{"compound": "Mo", "space_group": "Im-3m", "system": "cleavage through a sheet of Y on Mo sites in the (100) plane, 2.52 Y per nm² or 1 per 4 primitive cells of the plane, neutral cell, cut between atomic planes 1.58 Å apart", "method": "r2SCAN", "remark": "not checked against measurements; r2SCAN probably overstates the clean faces' magnetism", "change in the rigid work of separation per Y atom (from the pure crystal's) [eV]": -2.70, "peak traction (in rigid separation) [GPa]": 35.8, "relative change in the peak traction (from the pure crystal's) [%]": -16.4}